Q: What does GGA-PBE give for MgS (F-43m)?
A: The density is 2.029 g/cm³, the mean distance to the nearest neighbour is 2.465 Å, the lattice constant a is 5.693 Å and the mean distance from the Mg site to its 4 nearest neighbours is 2.465 Å.
Measurements on it find a = 5.62 Å (zincblende). Measurements on MgS (cubic, Fm-3m) find a density of 2.68 g/cm³ (298 K).

Task: estimate the GGA-PBE result for Sn2Cu3Ni3 (Pmm2) (+1% biaxial strain in (001), no Poisson relaxation).
Answer: mean distance to the nearest neighbour 2.627 Å, shortest distance from Cu to its first shell of neighbours 2.563 Å and longest distance from Cu to its first shell of neighbours 2.894 Å

Q: What does GGA-PBEsol give for Pd5PbSi (R3m)?
A: The density of states within about 0.2 eV of the Fermi level is 0.502 states/eV per atom.

Q: What does r2SCAN meta-GGA give for W2Ti2SeTe7 (P3m1) (remark: doubtful: it includes the strain energy of another functional's geometry)?
A: The energy of formation is -0.41 eV/atom.